Calculated properties

| compound | system | method | remark | quadrupole coupling C_Q of ¹⁷O [MHz] |
|---|---|---|---|---|
| InGaZnO4 in the amorphous phase | O atom (bonded to 1 In and 2 Ga; 3.01 Å from the defect) at an O vacancy (charge 0; the missing O was bonded to 3 In and 1 Ga; nearest metals In at 1.5 Å, In at 2.1 Å, Ga at 2.5 Å, In at 2.8 Å and Ga at 3.5 Å) | HSE06 on r2SCAN geometries | such values missed their lab check; a learned potential made the glass | 5.37 |